DFT results

K₃Ni₂O₆Ta (C2/m, monoclinic), (0 1 0) facet / r2SCAN+U / γ_surf: 0.55 J m-2
GeSc (Cmcm, orthorhombic) / DFT-r2SCAN / ΔEf: -0.90 eV atom⁻¹
ordered Co₃Ge₀.₅Si₀.₅ (Pmmn, orthorhombic) / DFT-r2SCAN / mass density: 8.60 g cm⁻³ / energy above the lowest-energy combination of other phases: 19 meV per atom / cohesive energy: 4.74 eV atom⁻¹ / DOS at EF: 0.72 per eV per atom
corundum-type Mg₄O₉Ta₂, (0001) facet, slab: large / the study of adsorption in HSE06 (starting from r2SCAN's structures) / OH adsorption energy (HSE06): 2.14 eV
Al₂InP₃ (Cmc2₁, orthorhombic), start: r²SCAN / GW (G0W0@r2SCAN) / computed energy band gap: 2.78 eV
nitratine (NNaO₃) (R3̄c, rhombohedral), start: r²SCAN / G0W0@r2SCAN / lowest direct Eg^QP (G0W0 from r2SCAN): 8.01 eV / direct QP gap minus fundamental QP gap (G_0W_0 from r2SCAN): 0.31 eV
CuFeGe₂O₆ (C2/c, monoclinic) / r2SCAN+U / shear modulus μ: 36 GPa / tensile modulus: 95 GPa
Zn2O(SeO3) (P213) / a learned potential, on slabs that it relaxed and DFT didn't / ⟨γ⟩_Wulff (MLIP-relaxed slabs, not DFT-relaxed): 0.77 J m-2 / surface area share of the dominant form in the equilibrium morphology (slabs relaxed by ML potential, not DFT): 81 % / equilibrium morphology flatness from MLFF-optimised slabs without DFT re-optimisation: 1 / elongation of the Wulff polyhedron based on surface slabs relaxed by a machine-learned force field instead of DFT: 1 / sphericity of the equilibrium crystal shape from slabs relaxed with a machine-learning potential rather than DFT: 0.93
Co₁₆PSi₁₅ (R3, rhombohedral), dilute P impurity / DFT-r2SCAN / dissolution energy of the dopant: -0.42 eV / dopant ΔH_sol at saturation: 0.69 eV / change in supercell volume induced by a single dopant atom: -0.5 Å3 / solute-vacancy binding energy: 0.26 eV
ordered IrGe₀.₅Si₀.₅ (P2₁, monoclinic) / DFT-r2SCAN / mass density: 14.50 g cm⁻³ / cohesive energy: 6.05 eV atom⁻¹ / DOS at EF: 0.088 per eV per atom
Ta35WN18 (Cm), (201) surface / DFT-PBEsol / γ_surf: 3.10 J m-2
Ru₈ScSi₇ (Pm3̄m, cubic) / revTPSS / mass density: 8.63 g cm⁻³ / DOS at EF: 0.15 per eV per atom